DFT results

BeZnHgSe3 [Cm]
functional: r2SCAN
cell volume per atom: 22.6 Å³ per atom